Computed values

When BeCdSe2 [Pna2_1] is calculated with MACE-MPA-0 (machine-learned potential), the mean atomic volume is 22.9 Å3/atom.